Calculated properties

Task: estimate the r2SCAN+rVV10 result for a single titanium adatom at a close-packed step of V(110) (remark: this method missed its lab check on barriers; the program warned about an electronic state).
Answer: hopping barrier on the upper terrace 0.060 eV, hopping barrier along the step's foot 0.285 eV, Ehrlich-Schwoebel barrier by a hop (descent saddle less terrace saddle) 1.547 eV and Ehrlich-Schwoebel barrier by exchange (descent saddle less terrace saddle) 0.723 eV

Task: estimate the r2SCAN+rVV10 result for a single Mn adatom at a B step (with a triangular microfacet) of Pd(111) (remark: this method missed its lab check on barriers; the slab's magnetism may be an artefact).
Answer: hopping barrier on the upper terrace 0.123 eV, hopping barrier along the step's foot 0.301 eV, barrier for descending the step by a hop, from its upper edge 0.644 eV, Ehrlich-Schwoebel barrier by a hop (descent saddle less terrace saddle) 0.612 eV, barrier for descending the step by exchange, from its upper edge 0.231 eV and Ehrlich-Schwoebel barrier by exchange (descent saddle less terrace saddle) 0.198 eV

Q: What does GGA-PBEsol give for a single Al adatom at a close-packed step of Pt(100) (remark: the same calculation in r2SCAN+rVV10 missed its lab check on barriers)?
A: The hopping barrier on the upper terrace is 1.274 eV, the hopping barrier along the step's foot is 0.785 eV, the barrier for descending the step by a hop, from its upper edge is 1.308 eV, the Ehrlich-Schwoebel barrier by a hop (descent saddle less terrace saddle) is 0.195 eV, the barrier for descending the step by exchange, from its upper edge is 0.679 eV and the Ehrlich-Schwoebel barrier by exchange (descent saddle less terrace saddle) is -0.434 eV.

Q: What does r2SCAN+rVV10 give for an Ni adatom at a close-packed step edge on Ni(100) (remark: this method missed its lab check on barriers)?
A: The hopping barrier on the upper terrace is 0.741 eV, the hopping barrier along the step's foot is 0.515 eV, the barrier for descending the step by a hop, from its upper edge is 1.211 eV, the Ehrlich-Schwoebel barrier by a hop (descent saddle less terrace saddle) is 0.570 eV, the barrier for descending the step by exchange, from its upper edge is 0.884 eV and the Ehrlich-Schwoebel barrier by exchange (descent saddle less terrace saddle) is 0.242 eV.